First-principles data

Within r2SCAN, Cu1 Rh4 V3 (Pmma, No. 51) is found to have a largest sphere-integrated spin magnetic moment of 1.25 μB.

Within r²SCAN+U, Co1 La2 O5 Rb1 (P4/mbm, No. 127) is found to have an effective valence band density of states (300 K) of 2e+20 cm⁻³, an energy offset ΔE to the next same-spin valence band of 0.00 eV and a ΔE to VB top of opposite spin of 0.08 eV.

La2 O1 Sn1 Sr1 (P4/mmm, No. 123) was studied in r²SCAN+rVV10, where its mean Sr Bader volume equals 19.3 Å3, its mean La Bader volume equals 25.5 Å3, its mean Sn Bader volume equals 45.9 Å3 and its mean O Bader volume equals 13.3 Å3.

Within r²SCAN+rVV10, Cd2 Cl7 Cs1 Li2 (I4/mmm, No. 139) is found to have an average volume per atom of 23.7 Å³/atom.

ordered W0.5Mo0.5 (C2/m, No. 12) was studied in r2SCAN, where its ρλ along the worst axis equals 8.30 ×10⁻¹⁶ Ω m².

Ca3ZnIn3 (C2/m) was studied in r2SCAN, where its nearest-neighbour bond length d(Zn–In) equals 2.69 angstrom, its shortest In–In bond length equals 2.92 angstrom and its nearest-neighbour bond length d(Ca–In) equals 3.25 angstrom.

Within HSE06, La2 Mn1 O2 Se2 (P-4m2, No. 115) is found to have a calculated band gap of 3.28 eV.

Within r²SCAN+rVV10, KCeInSe3 (P21/m) is found to have a formation energy per atom of -1.47 eV/atom.

La7Ni16 (I-42m) was studied in r2SCAN, where its shortest Ni–Ni bond length equals 2.43 angstrom and its nearest-neighbour bond length d(La–Ni) equals 2.79 angstrom.

Cr3 Ir2 Rh1 (Imma, No. 74) was studied in r2SCAN, where its Cr 3d partial density of states at the Fermi level per eV per Cr atom equals 1.07, its Rh 4d partial density of states at the Fermi level per eV per Rh atom equals 0.69 and its Ir 5d partial density of states at the Fermi level per eV per Ir atom equals 0.78.

Within r²SCAN+U+rVV10, Cr1 I6 Mn1 Tl1 (P312, No. 149) is found to have a net magnetic moment μ of 0.89 μB per atom.

B1 Cu2 S3 (Cmc2_1, No. 36) was studied in r2SCAN, where its L* (CIELAB colour) equals 41, its redness (a*) equals -7, its CIELAB b* equals -7 and its C* equals 10.